Simulation summary

| crystal | symmetry | system | functional | remark | result |
|---|---|---|---|---|---|
| Rh(111): Rh(CH₃C(O)CHC(CH₂)O)(C₂H₄)₂* -> Rh(C₂H₄)₂* + CH₃C(O)CHC(CH₂)O* | - | - | optB88-vdW//rev-vdW-DF2 | this method puts whole depositions too far uphill | surface reaction energy ΔE, each adsorbate in its own cell 0.04 eV |
| third intermediate in the aqueous cleavage of the Si-O bond of SiF3-OSiF3 (a cluster model of SiO2) by HF with H3O⁺ | - | 3 further explicit waters, etchant at 1 mol/L, its parts already together, associative path; at this point: adduct | ωB97M-V/SMD//B3LYP-D4 | - | Wiberg bond order (WBO) of the silicon–oxygen bond to the leaving group 0.30; IAO atomic charge at the Si centre 2.02 e; net atomic charge of the leaving O from IAO population analysis -0.86 e |
| monoclinic CuAl | C2/m | nickel-for-copper substitution, the 2a Cu site, cell with β = 125° | RPBE + defect scattering theory | not checked against measurements | orientationally averaged specific residual resistivity (dilute limit) 0.951 μΩ cm per at.% |
| a-In–Ga–Zn–O with cation ratio In:Ga:Zn = 2:3:1 | - | O atom (neighbours Ga at 1.83 Å (which has 4 O), Ga at 1.96 Å (4 O), Ga at 2.00 Å (5 O); 2.84 Å from the defect) at an O vacancy (charge +1; the missing O was bonded to 1 In and 2 Ga; nearest metals Ga at 1.9 Å, In at 2.6 Å, Ga at 2.8 Å, In at 3.2 Å and Ga at 3.5 Å) | HSE06 on r2SCAN geometries | a learned potential made the glass; it may ionize in a larger cell; this form is never the stable one in HSE06 | spin-up minus spin-down s-electron count in the atomic PAW sphere 0.010 electrons; p contribution to the atom's net spin in its projector augmented-wave (PAW) sphere 0.035 electrons |
| cubic platinum dialuminide | Fm3̄m | 1/2[11̄0](110) slip, between atomic planes 2.09 Å apart | DFT (r2SCAN) | - | length of the slip vector, b 4.176 Å |
| an isolated pair of neutral Ge and Ba atoms | - | lowest electronic state found, classical scattering by the repulsive part of the potential, by centre-of-mass energy | scalar-relativistic LDA | not checked against measurements | transport cross-section σtr at E = 100 eV 5.03 Å²; transport cross-section σtr at E = 300 eV 3.10 Å²; transport cross-section σtr at E = 1000 eV 1.71 Å²; transport cross-section σtr at E = 3000 eV 0.898 Å² |
| Σ3(221̄)/(001)[11̄0] asymmetric tilt boundary of body-centered cubic tantalum | - | - | DFT (PBEsol) | not checked against measurements | W_sep 4.76 J m-2 |
| chlorine-terminated m-HfO₂(1̄11) with a Cl surface density of 9.2 nm⁻² | - | reaction Hf(py)* + 4 Cl* → Hf vacancy + HfCl4(py)(g) (py = pyridine) at a top Hf atom (originally bonded to 4 O and 3 Cl), 1.31 nm² cell | r2SCAN+rVV10 | not checked against measurements; includes the strain of a crowded layer; may include a rearrangement of the surface | energy required for desorption of the etch product 2.17 eV |
| bare ruthenium(0001) | - | reaction Ru(EtCp)2 → C14H17Ru* + H* (by C-H scission; Ru(EtCp)2 = bis(ethylcyclopentadienyl)ruthenium) at a full inhibitor layer of trimethylamine (bound by NMe3 → C3H8N* + ½ H2; 3.2 per nm²), 1.57 nm² cell, gas at 10 Pa | transition-state theory on r2SCAN+rVV10 | not checked against measurements; an unconfirmed saddle; with estimated vibrations | Arrhenius activation energy at 250 °C, relative to the adsorbed state 0.93 eV; log₁₀ of the Arrhenius prefactor for the surface reaction starting from the adsorbed state, in s⁻¹, at 250 °C 12.8; log10 k_fwd (k_fwd in s⁻¹, adsorbed reactant) at 250 °C 3.8; decadic logarithm of the reverse reaction rate constant, k in s⁻¹, at 250 °C 6.1; log10 of the reaction probability per impingement at T = 250 °C -7.5 |
| InGaZnO₄ with an amorphous structure | - | Zn atom (bonded to 4 O; 2.61 Å from the defect) at interstitial H (charge -1; as a hydroxyl; nearest metals Zn at 2.4 Å, Zn at 2.5 Å, Zn at 2.6 Å, In at 2.6 Å and Ga at 2.8 Å) | DFT (r2SCAN) | such values missed their lab check; a learned potential made the glass; it may ionize in a larger cell; metals trap two of the electrons, and in HSE06 such forms are almost never as stable as charge +1 | ⁶⁷Zn NQCC (C_Q) 22.1 MHz; quadrupolar asymmetry parameter ηQ 0.64 |
| short-circuited TiN(111)/Hf₀.₅Zr₀.₅O₂(001)/TiN(111) capacitor with a polar Pca2_1 film and Ti-terminated electrodes | - | 8 cation planes thick, ordered alloy, rock-salt TiN strained to fit the film, abrupt single-domain model, polarization counted from cubic fluorite, with 1/6 O added for each outermost cation at its top interface, polarized away from the top interface, planes counted from the interface that the polarization points away from | r2SCAN+rVV10 | not checked against measurements; the film became distorted at an interface | mean QTAIM charge of the cations in cation plane 7 2.53 e; mean QTAIM charge of the cations in cation plane 8 1.96 e |
| hexagonal titanium | P6₃/mmc | cobalt diffusion by exchange with a vacancy, on Ti's site, paired with a vacancy of Ti | PBEsol on r2SCAN geometries | - | magnetic moment of Co at the transition state 0.34 μ_B |
| gas-phase reaction Sn(nPr)Cl3 → SnCl3 + nPr | - | - | a collision-limit estimate on ωB97M-V//PBE0-D3(BJ) | not checked against measurements | upper limit of log10 k∞ (k∞ in s⁻¹) at 200 °C -10.9; upper limit of log10 k∞ (k∞ in s⁻¹) at 300 °C -5.5; upper limit of log10 k∞ (k∞ in s⁻¹) at 400 °C -1.7 |
| amorphous SiO2 with 4.1 Si-CH3 per nm² | - | full inhibitor layer of aniline (bound by aniline → C6H6N* + H*, opening a bond of the surface), 1.45 nm² cell, 2.8 molecules per nm² | r2SCAN+rVV10 | one patch of a glass that a learned potential made; sensitive to the site; the slab may have a lower form; this layer may not form | mean N-Si bond length to the surface 1.73 Å; average Bader partial charge of the largest surface-bound fragment of a molecule -0.79 e; shift in the slab cell's dipole moment on inhibitor coverage, relative to the uninhibited surface (positive end towards vacuum counted as positive) -0.01 e Å |
| gaseous BrF4⁺ | - | singlet, cation of: bromine tetrafluoride | ωB97X-D3(BJ) | - | zero-point vibrational energy (ZPVE) 0.292 eV; lowest harmonic vibrational frequency 157 cm-1; harmonic wavenumber of the highest-frequency mode 792 cm-1 |
| H₃O⁺-mediated hydrolysis of the Si–O bond of the SiO_xN_y model cluster Si(NH₂)₃-OSiH₃ in water | - | 3 further explicit waters, etchant at 1 mol/L, associative path | B3LYP-D4/C-PCM | this method missed its lab check; probably overstates the barrier, as another protonated group would leave first | Gibbs free energy increase at 25 °C between the two points that define the ωB97M-V barrier 101.9 kJ/mol |